Formula; System; Theory; Remark; Harmonic free energy of adsorption at 10 Pa (200 °C) [eV]; Harmonic free energy of adsorption at 10 Pa (300 °C) [eV]; Harmonic free energy of adsorption at 10 Pa (400 °C) [eV]
adsorbed IrF5 on the Si-terminated (011) facet of IrSi (axes chosen so that b < a < c); -; rev-vdW-DF2; "this method missed its lab check on binding energies; some starts fell apart, so it may be short-lived"; -4.26; -3.96; -3.67
Al(C2H5)F2 on the mixed aluminum/nickel-terminated NiAl (110) surface; -; RPBE//rev-vdW-DF2; the same calculation in rev-vdW-DF2 missed its lab check on binding energies; 0.42; 0.70; 0.97
CH2CCCCH2 adsorbed on Co/Si-terminated CoSi2(110); -; optB88-vdW//rev-vdW-DF2; the same calculation in rev-vdW-DF2 missed its lab check on binding energies; -1.60; -1.29; -0.98
Mo(110) with adsorbed CH2CO; -; RPBE//rev-vdW-DF2; the same calculation in rev-vdW-DF2 missed its lab check on binding energies; -0.49; -0.22; 0.06
Al(CH3CH(CH2)CH3)2Cp adsorbed on Al-terminated θ-CuAl2(001); -; rev-vdW-DF2; this method missed its lab check on binding energies; 0.21; 0.53; 0.84
adsorbed NH3 on ε-TaN(10-11) (N termination); -; optB88-vdW//rev-vdW-DF2; the same calculation in rev-vdW-DF2 missed its lab check on binding energies; -0.55; -0.33; -0.11
Cu(111) with adsorbed HCHO; -; r2SCAN+rVV10//rev-vdW-DF2; the same calculation in rev-vdW-DF2 missed its lab check on binding energies; 0.62; 0.86; 1.10
SiCl3F adsorbed on Ru/Si-terminated CsCl-type RuSi(110); -; optB88-vdW//rev-vdW-DF2; the same calculation in rev-vdW-DF2 missed its lab check on binding energies; 0.71; 0.95; 1.18
CHD* on Ir(111); chd: 1,3-cyclohexadiene; rev-vdW-DF2; this method missed its lab check on binding energies; -1.11; -0.81; -0.52
monatomic fluorine adsorbed on the (110) facet of gamma-phase TiAl terminated by aluminum atoms; -; r2SCAN+rVV10//rev-vdW-DF2; "the same calculation in rev-vdW-DF2 missed its lab check on binding energies; the slab's lower magnetic state isn't used"; -4.17; -3.96; -3.75
SiH4 adsorbed on W(110); -; rev-vdW-DF2; this method missed its lab check on binding energies; -1.56; -1.32; -1.09
C2H4 adspecies on the Si termination of C54 TiSi2(111); -; rev-vdW-DF2; this method missed its lab check on binding energies; 0.40; 0.66; 0.91
surface-bound Zn(C2H5)(hfacac) on Rh(111); hfac: hexafluoroacetylacetonate; rev-vdW-DF2; this method missed its lab check on binding energies; -1.06; -0.74; -0.42
SiH2I2 adsorbed on Co/Si-terminated CoSi(100); -; rev-vdW-DF2; "this method missed its lab check on binding energies; an adsorbate has partly split; some starts fell apart, so it may be short-lived"; -1.20; -0.94; -0.68
CH4 adsorbed on Si-terminated t-MoSi2(112); -; rev-vdW-DF2; this method missed its lab check on binding energies; 0.65; 0.80; 0.95
adsorbed cyclo-CH2CH2CH2CHCH on the (10-15) surface of ruthenium; -; rev-vdW-DF2; this method missed its lab check on binding energies; -0.67; -0.40; -0.13